DFT results

Crystal; Space group; Case; expt.; Functional; Remark; Result
silver perrhenate scheelite; -; -; -; DFT-PBEsol; doubtful; hole mass (harmonic mean over directions) 2.006 m_e
AlSr2SbO6; Fm-3m; ε_[110] = +2.25%, uniaxial; -; DFT-PBE; -; "hole mass (harmonic mean over directions) 0.976 m_e; energy relative to the unstrained cell 4.601 meV/atom; uniaxial stress, positive in tension 5.554 GPa"
TaPb2AlO6; Amm2; -; -; DFT-PBE; -; "hole mass (harmonic mean over directions) 0.506 m_e; shear modulus (Hill average) 58.41 GPa; Young's modulus (Hill average) 154.3 GPa; Poisson's ratio (Hill average) 0.321; longitudinal speed of sound in a polycrystal 4.833 km/s"
Cu2Se; Pn-3m; -; Cu2Se (phase not stated): hole mass 0.5 m_e (300 K, approximate); DFT-PBEsol; doubtful; hole mass (harmonic mean over directions) 0.654 m_e
HfGeSi2O8; I-4m2; -; -; LAK; -; hole mass (harmonic mean over directions) 2.072 m_e
BaCaHfZrO6; I-4; -; -; DFT-PBEsol; -; hole mass (harmonic mean over directions) 1.266 m_e
titania(B); C2/m; ε_[010] = +2%, uniaxial; unstrained TiO2 (anatase, I41/amd): hole mass 0.8 m_e; GFN1-xTB (tight binding); doubtful; hole mass (harmonic mean over directions) 4.344 m_e
LaYSc2O6; P-3m1; +1% biaxial strain in the (10-10) plane; -; DFT-PBE; -; "hole mass (harmonic mean over directions) 1.640 m_e; energy relative to the unstrained cell 1.653 meV/atom; mean in-plane stress, positive in tension 2.039 GPa"
Ge2BiSbTe5; P3m1; -; -; DFT (LDA); -; hole mass (harmonic mean over directions) 0.062 m_e
SnC (tin carbide); R3m; under biaxial strain of +0.75% in the (0001) plane; -; DFT-PBE; -; "hole mass (harmonic mean over directions) 0.161 m_e; energy relative to the unstrained cell 1.717 meV/atom; mean in-plane stress, positive in tension 2.216 GPa"
ordered Sc0.8Ga0.2N; C2/m; under biaxial strain of -2% in the (100) plane; -; DFT-PBE; -; "hole mass (harmonic mean over directions) 0.438 m_e; energy relative to the unstrained cell 12.81 meV/atom; mean in-plane stress, positive in tension -9.246 GPa"
ordered Ba0.5Sr0.5HfO3; P4/mmm; P = 6 GPa; -; DFT-r2SCAN; doubtful; hole mass (harmonic mean over directions) 1.231 m_e
Sb2WO6; Aea2; +2% biaxial strain parallel to (010), zero out-of-plane strain; -; DFT-r2SCAN; -; hole mass (harmonic mean over directions) 1.913 m_e
BaTiV2O8; I-4m2; -; -; DFT (LDA); doubtful; hole mass (harmonic mean over directions) 1.470 m_e
Sr3AsSb; Pm-3m; at 1.5 GPa; -; PBEsol+D3(BJ); doubtful: the gap is so narrow that the bands may be inverted; hole mass (harmonic mean over directions) 0.076 m_e
ordered Na0.5Li0.5AsSe2; Cm; ε_[010] = -2%, uniaxial; -; DFT (LDA); doubtful; hole mass (harmonic mean over directions) 0.419 m_e
Zr2PbBaO6; Amm2; -3% biaxial strain parallel to (100), zero out-of-plane strain; -; DFT-PBEsol; doubtful; hole mass (harmonic mean over directions) 1.384 m_e
ordered Ba0.5Sr0.5Zr0.5Ti0.5O3; F-43m; -; -; DFT-r2SCAN; doubtful; hole mass (harmonic mean over directions) 1.199 m_e
ordered K0.5Rb0.5H; P4/mmm; -; -; DFT-r2SCAN; -; "hole mass (harmonic mean over directions) 0.531 m_e; shear modulus (Hill average) 11.46 GPa; Young's modulus (Hill average) 27.84 GPa; elastic constant C11 54.85 GPa; elastic constant C12 -3.23 GPa"
Cu4ClI3; Cm; at 0.5 GPa; -; GFN1-xTB (tight binding); -; hole mass (harmonic mean over directions) 1.133 m_e
ordered Pb2Hf0.5Zr0.5SnO6; Amm2; under biaxial strain of +0.5% in the (100) plane; -; DFT-PBEsol; -; "hole mass (harmonic mean over directions) 0.633 m_e; energy relative to the unstrained cell 0.559 meV/atom; mean in-plane stress, positive in tension 1.335 GPa"
NbTaO5; Pmc2_1; -; -; RPBE; doubtful; hole mass (harmonic mean over directions) 4.445 m_e
CaSr2F6; Immm; P = 5 GPa; -; DFT-r2SCAN; doubtful; hole mass (harmonic mean over directions) 2.431 m_e
CdNaP; P6_3mc; -; -; DFT-PBEsol; doubtful: the gap is so narrow that the bands may be inverted; hole mass (harmonic mean over directions) 0.123 m_e
ordered Sn0.25Ge0.25Si0.5O2; P3; under biaxial strain of +2.4% in the (0001) plane; -; PBE+D3; -; "hole mass (harmonic mean over directions) 2.380 m_e; energy relative to the unstrained cell 3.881 meV/atom; mean in-plane stress, positive in tension 1.401 GPa"
GaIn2N3; Cm; under biaxial strain of -0.5% in the (010) plane; -; DFT-PBEsol; doubtful: the gap is so narrow that the bands may be inverted; hole mass (harmonic mean over directions) 0.090 m_e
NaGaSe2; I4/mcm; -; -; BLYP; -; hole mass (harmonic mean over directions) 0.629 m_e
AlBiLa2O6; P-6m2; at the lattice parameters of La2YAlO6; -; DFT-PBE; -; hole mass (harmonic mean over directions) 1.089 m_e
ordered AlP0.75As0.25; Cm; -; -; DFT-PBE; -; "hole mass (harmonic mean over directions) 0.318 m_e; shear modulus (Hill average) 45.22 GPa; Young's modulus (Hill average) 113.8 GPa; Poisson's ratio (Hill average) 0.259; Vickers hardness (empirical estimate) 6.828 GPa"
CdCl2 (cadmium(II) chloride); -; two-dimensional (2D) nanosheet; -; DFT (LDA); -; hole mass (harmonic mean over directions) 0.964 m_e
ordered Hf0.25Zr0.25Ti0.5O2; C222; ε_[010] = +3%, uniaxial; -; DFT-PBE; doubtful; hole mass (harmonic mean over directions) 3.466 m_e
ordered GaAs0.75P0.25; Cm; under biaxial strain of -2% in the (001) plane; -; DFT-PBEsol; -; "hole mass (harmonic mean over directions) 0.151 m_e; energy relative to the unstrained cell 8.315 meV/atom; mean in-plane stress, positive in tension -3.005 GPa"